Computed values

| formula | system | method | remark | calculated mean energy of the majority-spin Ga p level in the gap (above the valence band edge) [eV] | calculated bottom of the majority-spin Ga p level in the gap (above the valence band edge) [eV] | calculated top of the majority-spin Ga p level in the gap (above the valence band edge) [eV] | electron filling of the majority-spin gallium p level in the bandgap [%] | share on Ga of the majority-spin Ga p level in the gap [%] |
|---|---|---|---|---|---|---|---|---|
| 1.0×10²¹ cm⁻³ Ga-doped SiC (polytype 4H, P63mc, C-site dopant fraction 2.08%) | ordered neutral h-site dopants, 4 Si neighbors, undoped-host lattice (r2SCAN), site sym. 3m, w/o SOC | TASK on r2SCAN geometries | not checked against measurements; another form is close in energy, and other methods may prefer it; the valence band edge is ill-defined | 0.72 | 0.62 | 0.85 | 100 | 30 |